r2SCAN+U run on TiFeBa2O6 [Pmmm, orthorhombic] finished: density = 6.22 g/cm^3, signed distance to the hull of all other phases (positive above) = 40 meV per atom, DOS(EF) = 0.06 per eV per atom
DFT (r2SCAN) run on VPbLiO4 [Fdd2, orthorhombic] finished: calculated Eg = 3.25 eV
r2SCAN+U+rVV10 run on WHICl [P21/m, monoclinic] finished: calculated direct band gap = 3.09 eV
DFT-PBE run on Ga2Mn6ScGe4 [P6/mmm, hexagonal] finished: enthalpy of formation = -0.25 eV atom⁻¹
DFT (r2SCAN) run on AcNaO2 [I41/amd, tetragonal] finished: atomic volume = 18.3 Å³ per atom
hybrid DFT (HSE06) run on Hf5Ca2O12 [P-1, triclinic] finished: calculated direct band gap = 6.20 eV
hybrid DFT (HSE06) run on MoLi4O5 [P-1, triclinic] finished: calculated direct band gap = 4.26 eV
hybrid DFT (HSE06) run on rock-salt ScN [Fm-3m] finished: calculated Eg = 0.91 eV [experimental value: band gap = 0.9 eV]
hybrid DFT (HSE06) run on bromargyrite (silver bromide) finished: calculated direct band gap = 3.70 eV, density = 6.29 g/cm^3, signed distance to the hull of all other phases (positive above) = 35 meV per atom [experimental value: density = 6.3 g/cm³ (bromargyrite); AgBr (phase not stated): smallest direct gap = 4.44 eV (4.2 K, exciton peak plus binding energy, optical absorption)]
DFT-PBE run on calcium magnesium nitride [P-3m1, trigonal] finished: density = 2.89 g/cm^3, atomization energy per atom = 3.88 eV atom⁻¹
DFT (r2SCAN) run on ZrGeTe4 [Cmc21, orthorhombic] finished: modulus of rigidity = 15 GPa, Young's modulus (Y) = 36 GPa
DFT-PBEsol run on lithium orthothiostannate [P-421c, tetragonal] finished: total magnetic moment per atom = 0.00 μ_B/atom